Computed values

We ran TASK on amorphous indium-tungsten oxide with a cation ratio of In:W = 5:1 (remark: a learned potential made the glass; not checked against measurements) and found that its mean m_e* is 0.419 mₑ.